According to r2SCAN+U+rVV10, Fe₆GaIn₄MnO₁₈ [Pnnm, #58] (remark: the magnetic order is undecided) has a largest atomic magnetic moment of 3.83 μ_B, a saturation magnetisation μ_0M_s of 0.00 T and a ferromagnetic stabilization energy relative to the lowest competing magnetic order of -201 meV per magnetic atom.
According to GGA-PBEsol, CGeMn₂ [P6₃/mmc, #194] has a largest atomic magnetic moment of 1.40 μ_B, a saturation magnetisation μ_0M_s of 0.00 T, an absolute spin polarisation at the Fermi level of 0.00 % and a ferromagnetic stabilization energy relative to the lowest competing magnetic order of -39 meV per magnetic atom.
At the r²SCAN level, Al₆C₆Mn₈Mo₃Sc [Cm, #8] (remark: the magnetic order is undecided) shows a largest atomic magnetic moment of 2.50 μ_B, a saturation magnetisation μ_0M_s of 0.00 T, an absolute spin polarisation at the Fermi level of 0.00 % and a ferromagnetic stabilization energy relative to the lowest competing magnetic order of -21 meV per magnetic atom.
According to r2SCAN+U, the barium cobalt fluoride BaCo₄F₁₂ [C2/m, #12] has a largest atomic magnetic moment of 3.09 μ_B, a saturation magnetisation μ_0M_s of 0.00 T and a ferromagnetic stabilization energy relative to the lowest competing magnetic order of -108 meV per magnetic atom.
At the r2SCAN+rVV10 level, Fe2SeS2 [R-3m] shows a largest atomic magnetic moment of 3.39 μ_B, a saturation magnetisation μ_0M_s of 0.00 T and a ferromagnetic stabilization energy relative to the lowest competing magnetic order of -381 meV per magnetic atom.
At the r²SCAN level, the strontium cobalt molybdenum nitride SrCoMoN₃ [P2₁/c, #14] shows a largest atomic magnetic moment of 1.56 μ_B and a ferromagnetic stabilization energy relative to the lowest competing magnetic order of -59 meV per magnetic atom.
At the r2SCAN+U+rVV10 level, Ga₂O₄SeTi [C2, #5] shows a largest atomic magnetic moment of 0.65 μ_B, a saturation magnetisation μ_0M_s of 0.00 T and a ferromagnetic stabilization energy relative to the lowest competing magnetic order of -6 meV per magnetic atom.
According to revTPSS, Co₂FeGa intermetallic [Cmcm, #63] has a largest atomic magnetic moment of 2.76 μ_B, a saturation magnetisation μ_0M_s of 1.30 T, an absolute spin polarisation at the Fermi level of 88 % and a ferromagnetic stabilization energy relative to the lowest competing magnetic order of 110 meV per magnetic atom. In experiments on Co2FeGa (Fm-3m), the saturation moment per atom is 1.3 μB (low temperature compared to Tc, SQUID magnetometry).
According to LDA, C₉Cr₅NaSe₈ [C2/m, #12] has a largest atomic magnetic moment of 2.43 μ_B, a saturation magnetisation μ_0M_s of 0.00 T, an absolute spin polarisation at the Fermi level of 0.00 % and a ferromagnetic stabilization energy relative to the lowest competing magnetic order of -63 meV per magnetic atom.
At the HSE06+D3 level, the iron indium iridium sulfide FeInIrS₅ [P2/m, #10] shows a largest atomic magnetic moment of 3.67 μ_B, a saturation magnetisation μ_0M_s of 0.00 T and a ferromagnetic stabilization energy relative to the lowest competing magnetic order of -139 meV per magnetic atom.
At the r²SCAN level, Os3ReO8 [Immm] shows a largest atomic magnetic moment of 1.01 μ_B, a saturation magnetisation μ_0M_s of 0.09 T and an absolute spin polarisation at the Fermi level of 25 %.
According to r²SCAN, the manganese gold silicide Mn₂Au₃Si [Fd-3m, #227] has a largest atomic magnetic moment of 3.53 μ_B, a saturation magnetisation μ_0M_s of 0.00 T, an absolute spin polarisation at the Fermi level of 0.00 % and a ferromagnetic stabilization energy relative to the lowest competing magnetic order of -15 meV per magnetic atom.